[DFT (PBEsol)] NaCu2PSeS3 in Cm: bulk modulus = 62 GPa
[DFT (PBEsol)] Au3VTe4 in P-43m: bulk modulus = 27 GPa
[hybrid DFT (HSE06)] AgCu₄Ta in F4̄3m, No. 216: bulk modulus = 159 GPa
[DFT (PBEsol)] BaLiSb₂Tl in I4̄m2, No. 119: bulk modulus = 35 GPa
[DFT (PBEsol)] As₄Hf₃ in I4̄3d, No. 220: bulk modulus = 130 GPa
[PET-OMat-S (machine-learned potential)] F₆HgNi in R3̄, No. 148: bulk modulus = 26 GPa
[PET-OMAD-S (machine-learned potential)] Cd₄Mg₂SSeTe₄ in C2, No. 5: bulk modulus = 48 GPa
[DFT (PBEsol)] Ta2WV in P4/mmm: bulk modulus = 227 GPa
[DFT (PBEsol)] Au₂InMg₃ in P4/mmm, No. 123: bulk modulus = 69 GPa
[PET-MAD-S 1.6 (machine-learned potential)] OSe₃Si₂ in C2, No. 5: bulk modulus = 29 GPa
[HSE12s] ordered GaP₀.₂As₀.₄Sb₀.₄ in Imm2, No. 44: bulk modulus = 67 GPa
[MACE-MPA-0 (machine-learned potential)] HfNiZn₂ in F4̄3m, No. 216: bulk modulus = 129 GPa